Simulation summary

Be7Se4S3 (P63); DD-RSH-CAM with spin-orbit coupling; calculated DD-RSH-CAM E_g(min. direct) − E_g(fundamental): 0.48 eV
TlInCl2 (Fm-3m); DD-RSH-CAM with spin-orbit coupling; calculated DD-RSH-CAM E_g(min. direct) − E_g(fundamental): 0.03 eV
ZnAl2SnN4 (I-4); DD-RSH-CAM with spin-orbit coupling; calculated DD-RSH-CAM E_g(min. direct) − E_g(fundamental): 0.00 eV
Na2LiGaP2 (P-4m2); DD-RSH-CAM with spin-orbit coupling; calculated DD-RSH-CAM E_g(min. direct) − E_g(fundamental): 0.00 eV